First-principles data

ωB97X-D3(BJ) gives the transition state of the gas-phase ligand metathesis of WOCl4 with SiH2Cl2 yielding WH(O)Cl3 and SiHCl3 (singlet path) a magnitude of the imaginary frequency of 57 cm-1, a W-Si distance (additional bond between the two reactants) of 3.09 Å, a W-Si Mayer bond order (additional bond between the two reactants) of 0.17 and a total Hirshfeld charge on the first reactant's atoms of 0.07 e.
RPBE on rescaled r²SCAN geometries gives a free-standing [100] nanowire (d = 0.84 nm) of RhSi in P2_13 (20 atoms per repeat, as Rh10Si10) a density of states at the Fermi level of 0.449 states/(eV atom).
transition-state theory on optB88-vdW//r²SCAN+rVV10 predicts that MoO2Br2 adsorbed on a full inhibitor layer of aniline (bound by aniline → C6H6N* + ½ H2; 2.6 per nm²), less one molecule per cell, on clean Mo(110) (1.54 nm² cell, gas at 10 Pa) (remark: not checked against measurements; its electronic state is in doubt; with estimated vibrations) has a log10 of the equilibrium fractional coverage by the intact molecule, ignoring reactions (400 °C) of 0.0.
PBE0-D3(BJ)//ωB97X-D3(BJ) gives the gas-phase dissociative electron attachment e⁻ + HfCp2F2 → HfCp2F⁻ + F (remark: not checked against measurements) a thermochemical threshold energy at 0 K of 5.93 eV.
HSE06 hybrid DFT predicts that an interstitial Ir atom in β-Si3N4 in P6_3/m (net spin 0 μB at charge +3 and 1 μB at charge +2) has a mass-weighted displacement ΔQ between the charge states (+3/+2) of 1.86 amu^½ Å and a largest displacement of an atom between the charge states (+3/+2) of 0.29 Å.
r²SCAN-D4/SMD//B3LYP-D4 with 12 explicit outer waters predicts that [Ru(H2O)6]³⁺(aq) + H2P2O7²⁻(aq) ⇌ [Ru(H2P2O7)(H2O)5]⁺(aq) + H2O (ligand, in any protonation state: pyrophosphate) (remark: the same calculation in ωB97M-V/SMD missed its lab check; the method's mean absolute error on like measurements is 1.9 log units) has a log10 of the binding constant at 25 °C of 4.8.
optB88-vdW//rev-vdW-DF2 predicts that the reaction Rh(acac)3* + H* → Rh(acac)2* + Hacac* on Rh(211) (Hacac: acetylacetone (enol), acac: acetylacetonate) (remark: the same calculation in rev-vdW-DF2 missed its lab check; the saddle is only one stage's, and another may be higher; DFT didn't follow the whole path) has an activation barrier from the separately adsorbed reactants of 1.59 eV.
r²SCAN + a Boltzmann size-effect model gives Al4Ca in I4/mmm ((001) top surface, current in that plane and perpendicular to [100], single crystal with fully diffuse surfaces) (remark: not checked against measurements; its bulk resistivity comes from a calculation that missed its lab check) a square-wire resistivity at 295 K (5 nm wide) of 43.7 μΩ cm, a square-wire resistivity at 295 K (10 nm wide) of 30.6 μΩ cm and a square-wire resistivity at 295 K (20 nm wide) of 24.0 μΩ cm.
DFT (PBEsol) predicts that the band of the antisymmetric C-H stretch of CH3 bonded to N (the lower in wavenumber of 2 such; 2 modes per cell) at the reacting site after the step O-H* + SiMe2(NMe2)2 → O-SiMe2(NMe2)* + HNMe2 on (101)-oriented alpha-cristobalite SiO2 with 4.9 Q3 Si-OH surface sites per nm² (1.6 nm² cell) (remark: the product may have lower forms) has a mean length of the stretching bonds of 1.106 Å.
PBE0-D3(BJ)//ωB97X-D3(BJ) predicts that O⁻ formation from gas-phase LuO by electron attachment with loss of atomic Lu (remark: not checked against measurements; includes a large, rough spin-orbit shift; an atom's spin-orbit lowering may be too small) has a thermochemical threshold energy at 0 K of 5.35 eV.
DFT-LDA predicts that w-AlN with 12.5% of the cation sites occupied by Mg and 12.5% by Zr (dopants in every other c-plane only) (stress-free, Al36Mg6Zr6N48 cell) (remark: not checked against measurements) has a lattice constant a of 3.181 Å and a lattice constant c of 5.023 Å.
r²SCAN+rVV10 gives an unsupported (110) slab of rutile TiO2 (space group P42/mnm) containing 4 cation layers (2×1 cell, with 2 NH3 taken up on each face per 38 Å² cell) (remark: not checked against measurements; sensitive to the arrangement of H) a magnitude of the difference between its faces' vacuum levels of 0.00 eV and a change in ionisation energy from the bare film (from the bulk band edge, mean of both faces) of -2.96 eV.